{"compound": "In1 N1 O4", "space_group": "P3₁21, no. 152", "method": "DFT (r2SCAN)", "density [g/cm³]": 5.367, "mean distance to the nearest neighbour [Å]": 1.510, "lattice constant a [Å]": 4.354, "lattice constant c [Å]": 10.90, "mean distance from the N site to its 4 nearest neighbours [Å]": 1.375}